| Compound | Space group | System | Theory | Remark | Result | expt. |
|---|---|---|---|---|---|---|
| Hf6AgSb2 | - | (10-10) film, about 13 Å thick (on the ordered crystal's own axes) | HSEsol | - | calculated VBM–CBM gap 0.0 eV | - |
| Sn2InSbSe5 | No. 36 | - | r2SCAN+rVV10 | doubtful | directional harmonic mean hole mass ⟨1/mh*⟩⁻¹ 0.415 m₀ | - |
| CdHgSSe | No. 31 | (100) facet, 10.6 Å film | BEEF-vdW | doubtful: it includes the strain energy of another functional's geometry | surface energy σ 0.2 J/m² | - |
| Nb2Se9 | No. 15 | neutral Se vacancy (site 2 of 5), 44-atom cell | M08-HX | - | calculated widest gap in the density of states around EF 2.900 eV; calculated energy gap between occupied and unoccupied states 2.900 eV | - |
| Mo3MnGa2C2 | No. 156 | (11-20) facet, 7.5 Å film | GGA-PBEsol | - | net magnetization 0.3 Bohr magnetons per atom | - |
| ZrTiAs2Se2 | Imm2 | - | r²SCAN | - | average volume per atom 19 Å^3/atom | - |
| Nb5VMoMn | No. 38 | - | BEEF-vdW | doubtful: it includes the strain energy of another functional's geometry | formation energy referenced to the Cmmm phases of Nb6MoMn and V6MoMn 17.25 meV per atom | - |
| Ga6Te4SeS | Cm | sheet, 1 layer | HSE06+D3(BJ) | - | electron effective mass 0.37 m₀ | - |
| U2N2Te | No. 164 | neutral U vacancy, 30-atom cell, from the pure elements | MACE-MPA-0 (machine-learned potential) | - | ΔEf 3.1 eV | - |
| LaCo4Si | Cmmm | - | GGA-PBEsol | - | R(589 nm) 61.78 %; 589 nm refractive index 2.768; k (589 nm) 3.843; 193 nm refractive index 1.528; k (193 nm) 2.020 | - |
| Mg3BN3 | P4/mmm | Mn substituting for B, 1 in 8 | r²SCAN | doubtful: the result may have an error that comes from the set-up or the analysis | calculated widest gap in the density of states around EF 0.599 eV | - |
| Mg2CdZnSe4 | No. 156 | - | PET-OMAD-S (machine-learned potential) | - | Voigt–Reuss–Hill shear modulus 14.66 GPa; aggregate Young's modulus Y (VRH) 40.04 GPa; C11 69.41 GPa; C12 41.98 GPa; C13 34.43 GPa; C33 86.26 GPa | - |
| Sc4S | No. 166 | substitutional P impurity at the S site, 1 in 7 | GGA-PBEsol | - | DOS within ~0.4 eV of EF 1.339 states/eV per atom | - |
| CdHg4S5 | No. 8 | - | GGA-PBEsol | without LO-TO splitting | highest Γ-point phonon frequency 286 cm⁻¹ | - |
| Nb4BSi | P4/mcc | - | HSE | - | DOS within ~0.4 eV of EF 0.362 states/eV per atom | - |
| chalcopyrite AgAlSe2 | No. 122 | substitutional S impurity at the Se site, 1 in 16 | r2SCAN+D4 | - | ΔE_sub -0.4 eV | - |
| CoNi3 | No. 187 | - | r2SCAN+rVV10 | - | DOS within ~0.4 eV of EF 1.153 states/eV per atom; spin polarisation in the vicinity of the Fermi level -73.18 %; highest spin moment of any atom 1.970 μ_B | CoNi3 (Fm-3m): ordered moment 1.9 μB (for Co, neutron diffraction) |
| TaIrZn2 | No. 119 | neutral Zn vacancy (site 2 of 2), 32-atom cell | HSE | - | calculated widest gap in the density of states around EF 0.301 eV; calculated energy gap between occupied and unoccupied states 0.000 eV | - |
| Ru7CoAl8 | Cmmm | neutral Co-on-Ru antisite (site 1 of 4), 32-atom cell, from the pure elements | GGA-PBEsol | - | ΔEf 0.1 eV | - |
| W2TiMoS8 | No. 25 | neutral S vacancy (next to 1 Mo and 2 W), 24-atom cell | rVV10 | - | DOS within ~0.4 eV of EF 0.383 states/eV per atom | - |
| V4AuSiC2 | No. 187 | (11-20) facet, 4.4 Å film | rMS-RPBEl | doubtful: it includes the strain energy of another functional's geometry | surface energy σ 2.5 J/m² | - |
| SrCuBiS3 | No. 11 | (010) facet, 7.9 Å film | PBEsol+D3(BJ) | - | calculated minimum direct band gap 1.252 eV | - |
| alpha-BaCu2Se2 | - | - | r²SCAN | - | ΔHf -1.1 eV per atom | - |
| K2Te3 | No. 62 | substitutional Cs impurity at the K site, 1 in 24 | LC-ωPBE | - | calculated widest gap in the density of states around EF 6.079 eV; calculated energy gap between occupied and unoccupied states 6.079 eV | - |